{"compound": "Mg3ZnSe4", "space_group": "Pmn21", "system": "(010) surface", "method": "r2SCAN", "r2SCAN-calculated energy of nondissociative adsorption of H2 [eV]": -0.15}
{"compound": "FeLuO3 orthoferrite", "method": "r²SCAN+U", "bulk modulus B [GPa]": 199}